DFT results

## Y3Ag4AlS8 in C2/m
r2SCAN+rVV10 results
bulk modulus B0: 59 GPa

## C22H16AgN2O8S8 in P-1
r2SCAN+rVV10 results
C–H nearest-neighbor distance: 1.09 Å
C–N nearest-neighbor distance: 1.16 Å
C–O nearest-neighbor distance: 1.34 Å
C–C nearest-neighbor distance: 1.35 Å
C–S nearest-neighbor distance: 1.74 Å
Ag–C nearest-neighbor distance: 2.03 Å

## SnZn₅La₁₂ in Immm
r²SCAN results
mean Bader charge on lanthanum atoms: 0.73 e
mean Bader charge on zinc atoms: -1.36 e
mean Bader charge on tin atoms: -1.97 e

## TlTm in Pm3̄m
r²SCAN results
Tm–Tl nearest-neighbor distance: 3.23 Å

## Al₂Pt₂La in I4/mmm
r²SCAN results
absolute value of the nuclear quadrupole coupling constant of aluminum: 2.41 MHz
highest-frequency Al NQR line: 0.724 MHz

## Co₆Mn₆Y in Immm
r²SCAN results
EFG tensor eigenvalue Vzz for Y: -3.53 ×10²¹ V/m²
yttrium electric field gradient (EFG) asymmetry parameter: 0.52

## Mn₂BaPN in Cmcm
r²SCAN results
absolute value of the nuclear quadrupole coupling constant of manganese: 46.7 MHz
highest-frequency Mn NQR line: 13.7 MHz
EFG tensor eigenvalue Vzz for P: -0.88 ×10²¹ V/m²
phosphorus electric field gradient (EFG) asymmetry parameter: 0.99
EFG tensor eigenvalue Vzz for N: 0.128 ×10²¹ V/m²
nitrogen electric field gradient (EFG) asymmetry parameter: 0.12

## HfU₂Na₃N₆ in C2/m
r²SCAN results
6d orbital population per U atom (occupied states): 1.9
centroid of the occupied U 6d PDOS (EF = 0): -4.08 eV
5f orbital population per U atom (occupied states): 2.6
centroid of the occupied U 5f PDOS (EF = 0): -2.25 eV
5d orbital population per Hf atom (occupied states): 1.9
centroid of the occupied Hf 5d PDOS (EF = 0): -3.66 eV

## CeCoGe in P4/nmm
r²SCAN results
worst-axis ρ0λ: 26.6 ×10⁻¹⁶ Ω m²
spin polarization P of the electric current: 26 %

## Y5AlSi2 in I4/mcm
r²SCAN results
modulus of rigidity: 40.0 GPa
elastic modulus (E): 97.8 GPa
Poisson ratio: 0.22
theoretical density: 4.29 g/cm^3
bulk modulus under hydrostatic loading: 58.7 GPa
elastic anisotropy (universal index): 0.58

## PtBaSbO₆ in P312
r²SCAN results
Pt magnetic moment: 0.31 μB

## Ga₂CaAs₂ in P2/m
r²SCAN results
convex hull distance ΔE_hull: 8 meV/atom
E_coh: 3.47 eV atom⁻¹
theoretical density: 4.79 g/cm^3
observed: Ga2CaAs2 (trigonal): density 4.793 g/cm³ (200 K, calculated from X-ray cell)

## Sc2TiIr3 in Cmmm
r²SCAN results
remark: elastically unstable
theoretical density: 12.3 g/cm^3

## Ba2Pd6GaSi in C2/m
r²SCAN results
mean Bader charge on barium atoms: 1.32 e
mean Bader charge on palladium atoms: -0.60 e
mean Bader charge on gallium atoms: 0.29 e
mean Bader charge on silicon atoms: 0.65 e

## ZrNb4Mo in C2/m
r²SCAN results
width of the energy range where the principal components of Re ε differ in sign: 0.00 eV
absorptive part ε2 of the interband dielectric function averaged from 800 to 2500 nm: 58

## CdIrLa in Cmcm
r²SCAN results
4d orbital population per Cd atom (occupied states): 10
centroid of the occupied Cd 4d PDOS (EF = 0): -9.06 eV

## CsRbAuH3 in P63/mmc
r²SCAN results
atomic volume: 24 A^3/atom

## SnIn₃Cu₈ in R3m
r²SCAN results
atomic volume: 15 A^3/atom

## Cs2CrO4 in Pnma
r²SCAN results
density of states effective mass for electrons: 12 m_e
conduction-band effective DOS at 300 K: 1e+21 cm⁻³
CB1–CB2 separation: 0.00 eV
hole effective mass: 10 m_e
valence-band density-of-states effective mass: 18 m_e
valence-band effective DOS at 300 K: 1.8e+21 cm⁻³

## SnCoLa in C2/m
r²SCAN results
second-order elastic constant C44: 45.6 GPa
second-order elastic constant C55: 19.5 GPa
second-order elastic constant C66: 43.7 GPa
second-order elastic constant C15: -1.4 GPa
second-order elastic constant C25: 8.4 GPa
second-order elastic constant C35: -13.4 GPa

## AuNb₆Ti in Amm2
r²SCAN results
EFG tensor eigenvalue Vzz for Ti: -0.75 ×10²¹ V/m²
titanium electric field gradient (EFG) asymmetry parameter: 0.66
absolute value of the nuclear quadrupole coupling constant of titanium: 4.49 MHz
highest-frequency Ti NQR line: 0.917 MHz

## SrCaZn2 in P4/mmm
r²SCAN results
volume-specific absorption cross-section σ_abs/V of a small sphere in H₂O (400–700 nm): 34 μm²/μm³
volume-specific absorption cross-section σ_abs/V of a small sphere in H₂O (700–1350 nm): 7.6 μm²/μm³

## Zn₃RuY₂ in R3̄m
r²SCAN results
interband contribution to ε2 at 3 eV: 12
interband contribution to ε2 at 5 eV: 6.5

## Rb2PuCl5 in Pnma
r2SCAN+U results
magnetic moment per atom: 0.6 μB/atom